Formula; Symmetry; System; Theory; Remark; Result
diamond cubic Si; Fd-3m, No. 227; pair made of a substitutional aluminum atom and a substitutional selenium atom, charge 0, spin 1/2, about C3v symmetry, nucleus: Si with 4 Si at 2.36 Å, 3.7 Å from the atom with the most spin, mean of 6 alike; DD-PBE0 on HSE06 geometries; "probably depends on the cell's size; the isotropic part lacks core polarization"; "²⁹Si a_iso -15.5 MHz; anisotropic ²⁹Si hyperfine constant b (A∥ = a + 2b) -0.78 MHz"
glassy GeS2; -; reaction Ge-S + HCl → Ge-Cl + H-S of one molecule with one Ge-S bond, in the reactant complex for cleavage of one typical Ge–S bond (length 2.21 Å, Ge–S–Ge angle 98°, Ge center bound to 4 S, departing S to 2 Ge); r²SCAN+rVV10; a learned potential made the glass; "QTAIM charge of the attacked Ge center 1.35 e; Bader charge of the leaving sulfur -0.69 e; net atomic charge of the molecule's Cl from Bader analysis -0.39 e; Bader charge on the transferred H atom 0.33 e"
TiF2 adsorbed on Al-terminated γ-TiAl(110) precovered with 17.5 Al per nm²; -; surface cell area 1.37 nm²; rev-vdW-DF2; this method missed its lab check on clean surfaces; "formation energy E_f with respect to solid titanium and gaseous HF and H2 -3.46 eV; ΔΔE_ads vs. clean surface (positive = weaker binding) 0.49 eV"
intermetallic ScAl; Pm-3m, No. 221; S at a vacancy trap on the Sc sublattice, S coordination: 7 Sc + 3 Al, one Al atom shifted from Al site to Sc site; r2SCAN; -; "minimum S-Sc distance 2.54 Å; minimum S-Al distance 3.26 Å; distance from S to the nearest ideal Al lattice site (vacant) 0.50 Å"